Calculated properties

DFT (r2SCAN) gives YCu4Ag [F-43m] (on the lattice of YPd4Ag) a lowest q = 0 optical phonon frequency ν_opt (minus sign if imaginary) of 64.96 1/cm, a dimensionless electron–phonon coupling λel-ph of 0.569 and an electronic MFP λe (T = 300 K) of 4.397 nm.
SevenNet-0 (machine-learned potential) predicts that Cd3ZnSeTe3 [R3m] (-2.25% biaxial strain in the (10-10) plane) has a lowest q = 0 optical phonon frequency ν_opt (minus sign if imaginary) of 21.94 1/cm.
vdW-DF2 predicts that K2CaTiS4 [P2/m] has a lowest q = 0 optical phonon frequency ν_opt (minus sign if imaginary) of -172.9 1/cm.
DFT-PBEsol gives ordered Al0.4In0.2Ga0.4As [Cm] (-2.4% biaxial strain parallel to (010)) a lowest q = 0 optical phonon frequency ν_opt (minus sign if imaginary) of 50.47 1/cm.
PET-OMat-S (machine-learned potential) gives ScGe2TaO8 [I-4m2] a lowest q = 0 optical phonon frequency ν_opt (minus sign if imaginary) of 116.8 1/cm, a lattice thermal conductivity (κxx + κyy + κzz)/3 at 300 K of 7.481 W/mK, an in-plane (⊥ c) lattice thermal conductivity at 300 K of 6.706 W/mK, a c-axis lattice thermal conductivity at 300 K of 9.030 W/mK and an average lattice thermal conductivity of the isotopically pure crystal at 300 K of 7.516 W/mK.
MACE-MPA-0 (machine-learned potential) predicts that Au2InSn [Pm] has a lowest q = 0 optical phonon frequency ν_opt (minus sign if imaginary) of 30.22 1/cm.
MEAM (force field) gives manganese [R-3m] (-1% biaxial strain parallel to (0001)) a lowest q = 0 optical phonon frequency ν_opt (minus sign if imaginary) of 80.88 1/cm.
DFT (r2SCAN) gives TiAgF6 [P-1] (+0.5% biaxial strain parallel to (001)) a lowest q = 0 optical phonon frequency ν_opt (minus sign if imaginary) of 89.84 1/cm.